Simulation summary

rhombohedral AuKC2N2 (R-3) by DFT (PBE) => a 7.562 Å, c 26.30 Å; vs experiment: a = 7.303, c = 26.357 Å